| formula | symmetry | theory | result |
|---|---|---|---|
| AlInY | No. 187 | DFT-r2SCAN | interband part of Im ε(ω) at a photon energy of 0.5 eV 11; interband part of Im ε(ω) at a photon energy of 0.75 eV 22; interband part of Im ε(ω) at a photon energy of 1 eV 29; interband part of Im ε(ω) at a photon energy of 1.25 eV 28; interband part of Im ε(ω) at a photon energy of 1.5 eV 24; interband part of Im ε(ω) at a photon energy of 2 eV 22 |
| Cu2RhLa | No. 59 | DFT-r2SCAN | interband part of Im ε(ω) at a photon energy of 0.5 eV 79; interband part of Im ε(ω) at a photon energy of 0.75 eV 46; interband part of Im ε(ω) at a photon energy of 1 eV 23; interband part of Im ε(ω) at a photon energy of 1.25 eV 22; interband part of Im ε(ω) at a photon energy of 1.5 eV 20; interband part of Im ε(ω) at a photon energy of 2 eV 18 |
| V2WRu5 | Pbam | DFT-r2SCAN | interband part of Im ε(ω) at a photon energy of 0.5 eV 59; interband part of Im ε(ω) at a photon energy of 0.75 eV 45; interband part of Im ε(ω) at a photon energy of 1 eV 47; interband part of Im ε(ω) at a photon energy of 1.25 eV 48; interband part of Im ε(ω) at a photon energy of 1.5 eV 49; interband part of Im ε(ω) at a photon energy of 2 eV 50 |
| Sr3Zn11 | Immm | DFT-r2SCAN | interband part of Im ε(ω) at a photon energy of 3 eV 8.9; interband part of Im ε(ω) at a photon energy of 5 eV 3.8 |